DFT results

* Hg1 Se2 Te1 Zn2 in P3m1, no. 156, neutral Se_Hg defect, 24-site supercell, all Δμ = 0 relative to the elemental phases: DFT-PBEsol formation energy E_f 1.72 eV
* Ag5 Cu2 in I4/mmm, no. 139: rMS-RPBEl (remark: doubtful: it includes the strain energy of another functional's geometry) enthalpy of formation 0.04 eV per atom
* As5 Ga7 Sb2 in P1, no. 1, neutral As_Sb defect (site 2 of 2), supercell of 28 atoms: evGW0@r²SCAN computed width of the largest electronic gap close to E_F 1.004 eV, computed energy gap between occupied and unoccupied states 1.004 eV
* Co4 Ni1 Ru1 (010) in Amm2, no. 38, slab thickness = 6.3 Å: DFT-HSE06 (remark: doubtful) work function Φ 4.30 eV
* Ru5 Sc4 Zr1 (110) in P4/mmm, no. 123, slab thickness = 4.5 Å: DFT-PBEsol work function Φ 3.93 eV
* Ag2 In1 Sr2 (100) in C2/c, no. 15, slab thickness = 15.4 Å: DFT-r2SCAN N(E) within ~0.2 eV of E_F 0.574 states/eV per atom
* Ag1 In1 Zr2 in P4/mmm, no. 123, neutral Va_Zr defect, supercell of 32 atoms: DFT-r2SCAN average outward displacement of the defect's nearest neighbors -0.042 Å, maximum host-atom displacement Δr_max 0.061 Å
* La2 Sr1 (110) in I4/mmm, no. 139, slab thickness = 10.6 Å: DFT-HSE06 N(E) within ~0.2 eV of E_F 1.098 states/eV per atom
* Mo3 Nb2 in R-3m, no. 166, neutral Va_Nb defect, supercell of 35 atoms, under niobium-rich conditions: DFT-HSE06 (remark: doubtful: it includes the strain energy of another functional's geometry) formation energy E_f 4.98 eV
* Hf4O in R-3, neutral O vacancy (site 1 of 2), 30-atom cell, O-rich: DFT-PBEsol formation energy E_f 5.48 eV
* Hf2ZrRu3Co3Al3 in Imm2: PET-OMat-S (machine-learned potential) enthalpy of formation -0.66 eV per atom
* Ba5Cr5O14 in P-3m1, F substituting for O (2-fold site), 1 in 14: DFT-r2SCAN (remark: not the ground state) cell length a 5.749 Å, c lattice constant 12.13 Å, ⟨d_NN⟩ at the dopant site 1.841 Å, relative change in volume per atom 1.919 %
* Hf2 Mo3 Si4 (010) in P21/c, no. 14, slab thickness = 10.0 Å: DFT-HSE06 computed band gap 0.00 eV
* Al1 N3 Ti4 in P63/mmc, no. 194: optB88-vdW computed energy gap between occupied and unoccupied states 0.000 eV
* Mn2 Pd3 (001) in I4/mmm, no. 139, slab thickness = 15.5 Å: TM (remark: not the ground state) N(E) within ~0.2 eV of E_F 0.444 states/eV per atom, spin polarisation near the Fermi level -30.97 %, largest atomic spin magnetic moment 3.978 μB
* Sc9Al3O2 in P-3m1, Co substituting for Al (site 1 of 2), 16.7% Co: DFT-PBEsol (remark: doubtful) largest atomic spin magnetic moment 0.607 μB